Calculated properties

cyclo[C(CH₂CH₃)CH₂CH₂CH₂CH₂CH]* → cyclo[C(CH₂CH₃)CH₂CH₂CH₂CHCH]* + H* on Mo(321) was studied in harmonic transition-state theory on r2SCAN+rVV10//rev-vdW-DF2 (remark: the same calculation in rev-vdW-DF2 missed its lab check on barriers), where its log10 of the forward rate constant in s⁻¹ at 200 °C equals 11.8, its log10 of the forward rate constant in s⁻¹ at 300 °C equals 12.0, its log10 of the forward rate constant in s⁻¹ at 400 °C equals 12.2, its log10 of the backward rate constant in site⁻¹ s⁻¹ at 300 °C and unit coverages equals 2.7 and its log10 of the reaction probability per gas-surface collision at 300 °C equals 0.0.
the conversion of adsorbed CH₃C(CH)CHC(CH₂)CH₃ and adsorbed oxygen into adsorbed CH₃C(CH)CHC(CH)CH₃ and adsorbed OH on Ru(101̄5) was studied in harmonic transition-state theory on rev-vdW-DF2 (remark: this method missed its lab check on barriers), where its log10 of the forward rate constant in site⁻¹ s⁻¹ at 200 °C and unit coverages equals -2.2, its log10 of the forward rate constant in site⁻¹ s⁻¹ at 300 °C and unit coverages equals 0.5, its log10 of the forward rate constant in site⁻¹ s⁻¹ at 400 °C and unit coverages equals 2.3 and its log10 of the backward rate constant in site⁻¹ s⁻¹ at 300 °C and unit coverages equals 1.1.